Computed values

Crystal; Space group; System; Method; Calculated direct band gap [eV]
ZrTeHI; No. 160; -; HSE06+D3; 2.425
Al2SSe2; No. 9; at the lattice parameters of Ga2SSe2; DFT-LDA; 2.323
SrMg2PAs; P3m1; on the lattice of CaMg2PAs; TASK; 3.254
CaMg3Se4; No. 8; -3.6% axial strain along [010] at fixed cross-section; HSE06 hybrid DFT; 3.654